DFT results

r²SCAN+rVV10 run on CsGeIBr2 (space group No. 38) finished: lowest optical phonon frequency ω_opt(Γ) = 25 cm-1, highest zone-centre vibrational frequency including the LO shift = 212 cm-1, mean infrared-active phonon frequency = 42 cm-1
r²SCAN+rVV10 run on lead ferrocyanide (space group No. 147) finished: lowest optical phonon frequency ω_opt(Γ) = 67 cm-1, highest zone-centre vibrational frequency including the LO shift = 2166 cm-1
r²SCAN+rVV10 run on lead chloride iodide (space group No. 62) finished: lowest optical phonon frequency ω_opt(Γ) = 14 cm-1, highest zone-centre vibrational frequency including the LO shift = 205 cm-1
r²SCAN+rVV10 run on Ti2(CN2)N2 (space group No. 164) finished: lowest optical phonon frequency ω_opt(Γ) = 169 cm-1, highest zone-centre vibrational frequency including the LO shift = 2231 cm-1